LiC2O2 [C2/m] by r²SCAN -> heat of formation -1.12 eV per atom
Bi4Ge3Te9 [R-3m] by r²SCAN+rVV10 -> density 7.24 g cm⁻³, cohesive energy 2.98 eV per atom